Formula, System, Functional, Remark, "Log10 of the equilibrium fractional coverage by the intact molecule, ignoring reactions (250 °C)"
clean (100)-oriented TiN surface, "tricarbonyl(trimethylenemethane)ruthenium adsorbed on a full inhibitor layer of butylamine (bound by BuNH2 → C4H10N* + ½ H2; 5.6 per nm²), less one molecule per cell,, 1.78 nm² cell, gas at 10 Pa", transition-state theory on rev-vdW-DF2//r2SCAN+rVV10, not checked against measurements; its electronic state is in doubt; with estimated vibrations, -8.4
amorphous HfO2 with 6.7 OH/nm², "bis(cyclopentadienyl)dimethylhafnium adsorbed on a full inhibitor layer of trimethoxy(propyl)silane (bound by Si(nPr)(OMe)3 + H* → SiC5H13O2* + CH4O; 2.5 per nm²), less one molecule per cell,, 1.19 nm² cell, gas at 10 Pa", transition-state theory on optB88-vdW//r2SCAN+rVV10, not checked against measurements; one patch of a glass that a learned potential made; with estimated vibrations, -2.5
α-cristobalite SiO2(101) with 4.9 NH2 per nm², "butanethiol adsorbed, 1.63 nm² cell, gas at 10 Pa", transition-state theory on HSE06-D3(BJ)//r2SCAN+rVV10, "not checked against measurements; the slab has a lower form; the surface is metastable, as it has a lower form", -6.8
amorphous Al2O3 with 7.2 OH per nm², "HfCl4 adsorbed on a full inhibitor layer of acetylacetone (enol) (bound by Hacac + OH* → C5H7O2* + H2O; 3.6 per nm²), 1.11 nm² cell, gas at 10 Pa", transition-state theory on r2SCAN+rVV10, not checked against measurements; one patch of a glass that a learned potential made; the slab has a lower form; with estimated vibrations, 0.0